{"compound": "Ba5Al5Sn", "space_group": "No. 187", "system": "r2SCAN structure", "method": "PBEsol + Boltzmann transport with a constant relaxation time", "remark": "the same calculation in r2SCAN missed its lab check on Hall coefficients for a constant mean free path", "ordinary low-field Hall coefficient R_H for B ∥ a at 295 K (negative for electrons) [×10⁻¹⁰ m³/C]": 11.4, "ordinary part of the weak-field Hall coefficient at 295 K for H//c (R_H < 0 if electron-like) [×10⁻¹⁰ m³/C]": -12.2, "directional mean of the ordinary Hall coefficient for ω_cτ ≪ 1 at 295 K (R_H < 0 for electrons) [×10⁻¹⁰ m³/C]": 3.52}
{"compound": "rhombohedral AlF3", "system": "Mg_Al, with the pure elements as reservoirs", "method": "r2SCAN with HSE06 band edges", "remark": "not checked against measurements", "formation energy with the Fermi level at midgap [eV]": 1.90, "thermodynamically stable charge state at E_F = E_VBM + E_g/2 [e]": -1}
{"compound": "amorphous In-Ga-Zn-O (In:Ga:Zn = 2:1:1)", "system": "O atom (bonded to 2 In, 1 Ga and 1 Zn; 3.84 Å from the defect) at interstitial H (charge -1; as H on metal; nearest metals In at 1.8 Å, Ga at 2.6 Å, Zn at 2.7 Å, Zn at 2.7 Å and In at 2.7 Å)", "method": "HSE06 on r2SCAN geometries", "remark": "such values missed their lab check; a learned potential made the glass; usually not the lowest form at this charge; includes a lasting rearrangement of the glass", "¹⁷O quadrupole coupling constant (C_Q) [MHz]": -2.24}
{"compound": "a-InGaZnO4 obtained at a quenching rate of 3 K ps⁻¹", "system": "Ga atom (bonded to 4 O; 3.73 Å from the defect) at an O vacancy (charge +2; the missing O was bonded to 1 In, 1 Ga and 2 Zn; nearest metals Zn at 2.1 Å, In at 2.2 Å, Zn at 2.3 Å, Ga at 2.6 Å and Ga at 3.6 Å)", "method": "HSE06 on r2SCAN geometries", "remark": "such values missed their lab check; a learned potential made the glass; includes a lasting rearrangement of the glass", "NQCC C_Q for Ga-71 [MHz]": 19.9}
{"compound": "the reaction MoO2Br2* + H* → MoO2Br* + HBr* on Si-terminated Mo3Si(110)", "method": "rev-vdW-DF2", "remark": "this method puts whole depositions too far uphill", "reaction energy for separately adsorbed reactants and products [eV]": 1.03}
{"compound": "bare TiN(100)", "system": "reaction Ru(dmbd)(CO)3 → Ru(CO)3* + dmbd* (Ru(dmbd)(CO)3 = tricarbonyl(2,3-dimethylbutadiene)ruthenium) at a full inhibitor layer of ethanol (bound by EtOH → C2H5O* + ½ H2; 6.7 per nm²), less one molecule per cell,, 1.78 nm² cell", "method": "optB88-vdW//r2SCAN+rVV10", "remark": "not checked against measurements; a structure isn't fully relaxed; from a constrained structure, not a true saddle", "transition-state energy referenced to the reactants at infinite separation [eV]": 1.50, "inhibitor-induced shift in transition-state energy (inhibited minus uninhibited surface, each at its best site) [eV]": 2.42}
{"compound": "oxidation by aqueous peracetic acid (PAA) of the Si-H bond in silicon modeled as a Si(SiH3)2(OH)-H cluster", "system": "3 further explicit waters, etchant at 1 mol/L, multistep oxidation", "method": "ωB97M-V/C-PCM//B3LYP-D4", "remark": "this method missed its lab check; the change with temperature is unreliable", "log10 of the pseudo-first-order Eyring rate constant per bond in s⁻¹ at 80 °C and 1 mol/L etchant": -4.3}
{"compound": "the reaction CH3C(CH3)NH* → CH3C(CH3)N* + H* on Co/Si-terminated CoSi(100)", "method": "RPBE//rev-vdW-DF2", "forward barrier E_a,fwd, referenced to the adsorbed reactant [eV]": 1.01, "transition-state energy relative to the gas-phase reactant [eV]": 0.38}
{"compound": "decomposition of adsorbed Rh(CH3)(CO)2 to adsorbed Rh(CO)2 and adsorbed CH3 on the Rh(111) surface", "method": "r2SCAN+rVV10//rev-vdW-DF2", "remark": "this method puts whole depositions too far uphill; the slab's lower magnetic state isn't used", "reaction energy for separately adsorbed reactants and products [eV]": -0.19}
{"compound": "orthorhombic Pca2_1 ZrO2 with La and Gd on 3.12% and 3.12% of the cation sites and compensating V_O on 1.56% of the O sites", "system": "stress-free, one quasi-random Zr30LaGdO63 cell, lowest unconstrained path found for polarization reversal in 32 formula units", "method": "r2SCAN+rVV10", "remark": "not checked against measurements", "barrier height for polarization switching [meV per formula unit]": 32.7}
{"compound": "rutile GeO2", "space_group": "No. 136", "system": "B_i, in the lowest form on its migration path", "method": "PBEsol", "remark": "not checked against measurements", "relaxation volume for q = +3, E_F at the VBM [Å³]": 9.5, "ΔV_rel (q = +3, E_F = E_C) [Å³]": 34.2}
{"compound": "α-cristobalite SiO2(101) with 4.9 single silanols per nm²", "system": "band of the O-H stretch of hydrogen-bonded OH bonded to Si (the lower in wavenumber of 2 such; one mode per cell) at the reacting site after the step O-SiH3* + H2O → O-SiH2(OH)* + H2 (earlier: SiH3(NiPr2) binds at O-H and loses NiPr2 as HNiPr2), 1.6 nm² cell", "method": "r2SCAN+rVV10", "remark": "the product may have lower forms", "average length of the stretching bonds [Å]": 0.979, "longitudinal interatomic force constant (Cartesian IFC) of the bond [eV/Å²]": 41.1, "hydrogen-to-oxygen distance in the hydrogen bond [Å]": 1.80}
{"compound": "polar orthorhombic (Pca21) ZrO2 with Ti on 6.25% of the cation sites", "system": "(001) film at +1% biaxial strain, one quasi-random Zr30Ti2O64 cell", "method": "r2SCAN", "remark": "not checked against measurements", "lattice constant a [Å]": 5.341, "unit-cell edge b [Å]": 5.103, "cell length c [Å]": 5.060}
{"compound": "an isolated pair of neutral Fe and Au atoms", "system": "lowest electronic state found, relative to the separate atoms", "method": "scalar-relativistic LDA", "remark": "not checked against measurements", "pair potential V(r) at r = 1.4 Å [eV]": 22.68, "pair potential V(r) at r = 1.5 Å [eV]": 13.47, "pair potential V(r) at r = 1.6 Å [eV]": 7.279, "pair potential V(r) at r = 1.8 Å [eV]": 0.551, "pair potential V(r) at r = 2 Å [eV]": -2.071, "pair potential V(r) at r = 2.2 Å [eV]": -2.866}
{"compound": "wurtzite ZnO", "space_group": "No. 186", "system": "Pt_Zn", "method": "DD-RSH-CAM", "remark": "spin-orbit coupling matters here, and is left out; less sure for a partly filled d or f shell; the host's gap may be too wide", "(+2/+3) thermodynamic transition level above the valence band edge [eV]": 0.43, "(+2/+3) thermodynamic transition level below the conduction band edge [eV]": 3.51, "(+1/+2) thermodynamic transition level above the valence band edge [eV]": 1.63, "(+1/+2) thermodynamic transition level below the conduction band edge [eV]": 2.31, "(0/+1) thermodynamic transition level above the valence band edge [eV]": 2.80, "(0/+1) thermodynamic transition level below the conduction band edge [eV]": 1.14}
{"compound": "transition state for the gas-phase silylation reaction Ga(CH3)3 + SiH4 → Ga(SiH3)(CH3)2 + CH4", "system": "singlet path", "method": "ωB97X-D3(BJ)", "modulus of the imaginary frequency ω‡ [cm^-1]": 1395, "bond length d_Ga–H of the additional bond between the two reacting species [Å]": 1.67, "Ga-H Mayer bond order (extra bond between the reactants)": 0.28, "q_Hirshfeld (first reactant fragment) [e]": 0.03}
{"compound": "grain-boundary diffusion of the Al self-interstitial atom in CsCl-type IrAl along the Σ3 (112) symmetric [1-10] tilt boundary", "method": "r2SCAN", "remark": "not checked against measurements", "migration barrier E_m, [1-10] direction [eV]": 0.94}
{"compound": "AlN (wurtzite), Sc content 50% of cation sites", "system": "(0001) film at -3% biaxial strain, one quasi-random Al24Sc24N48 cell, uniform polarization reversal through the layered hexagonal structure", "method": "r2SCAN", "remark": "the same calculation in r2SCAN+rVV10 missed its lab check; real films switch at far lower fields", "theoretical intrinsic coercivity from the steepest slope of the polarization-reversal path, forward [MV/cm]": 24.6, "backward intrinsic coercive field (maximum-slope estimate from the switching path) [MV/cm]": 24.1}
{"compound": "H_i in a-In-Ga-O (In:Ga = 1:5)", "system": "180-atom sample no. 6, Fermi level at the conduction band minimum, against ½H2", "method": "r2SCAN", "remark": "a learned potential made the glass; not checked against measurements", "min. E_f over sites (charge state +1) [eV]": -1.00, "lowest formation energy over sites at charge -1, considering only hydride configurations at -1 [eV]": 0.87}
{"compound": "gaseous Hf(MeCp)", "system": "name: (methylcyclopentadienyl)hafnium", "method": "ωB97M-V//ωB97X-D3(BJ)", "remark": "not checked against measurements; a ground state's spin is unsure; more diffuse functions might bind the anion more", "adiabatic electron affinity (EA_a) [eV]": 0.20, "anion vertical detachment energy [eV]": 0.20}
{"compound": "clean NiAl(110)", "system": "Si atom (bonded to O and 3 C) of intact adsorbed SiMe3(OMe), coverage 1.08 per nm²", "method": "r2SCAN+rVV10", "length of the Si–O bond [Å]": 1.73, "distance from Si to its nearest bonded C neighbour [Å]": 1.85, "maximum bond distance r_max(Si–C) [Å]": 1.87, "height h above the top non-H atom of the adsorbate-free slab [Å]": 3.6}
{"compound": "gaseous OsS3", "system": "name: osmium trisulfide", "method": "ωB97M-V//ωB97X-D3(BJ)", "cation relaxation energy (E_relaxed − E_neutral geometry) [eV]": -0.19, "E(anion//anion) − E(anion//neutral) [eV]": -0.14}
{"compound": "the gas-phase dissociation TiCl2Br⁻ → TiClBr⁻ + Cl", "method": "ωB97M-V//ωB97X-D3(BJ)", "remark": "not checked against measurements; a ground state's spin is unsure", "dissociation energy D_0 [eV]": 5.31}
{"compound": "SiCl4 adsorbed on OH-terminated Si(111), with one OH on each top Si atom", "system": "coverage 0.87 per nm², intact", "method": "r2SCAN+rVV10", "remark": "not checked against measurements; an idealized termination", "E_ads (negative for stable adsorption) [eV]": -0.34}